First-principles data

formula  system  method  remark  O 1s BE shift (initial state only) vs. mean O BE of the defect-free film [eV]  O 1s binding energy shift in the initial-state approximation, relative to the same atom without the defect [eV]
amorphous multicomponent oxide with In, Ga and Zn cations in a mole ratio of 1:3:2  O atom (bonded to 1 In, 1 Ga and 1 Zn; 3.42 Å from the defect) at interstitial H (charge +1; as a hydroxyl; nearest metals Ga at 2.4 Å, In at 2.6 Å, Ga at 2.7 Å, Zn at 2.9 Å and Ga at 3.2 Å)  r2SCAN meta-GGA  not checked against measurements; a learned potential made the glass; without the cell's charged background, about 0.2 eV higher per unit of positive charge; with the core hole its sign may differ  0.05  0.07
Ga-Zn-O in the amorphous phase (Ga:Zn at. ratio 1:5)  O atom (bonded to 1 Ga and 2 Zn; 2.17 Å from the defect) at interstitial H (charge -1; as a hydroxyl; nearest metals Ga at 2.3 Å, Zn at 2.6 Å, Zn at 2.7 Å, Ga at 2.7 Å and Ga at 3.4 Å)  r2SCAN meta-GGA  not checked against measurements; a learned potential made the glass; metals trap two of the electrons, and in HSE06 such forms are almost never as stable as charge +1; without the cell's charged background, about 0.2 eV higher per unit of positive charge; with the core hole its sign may differ  -0.55  -0.01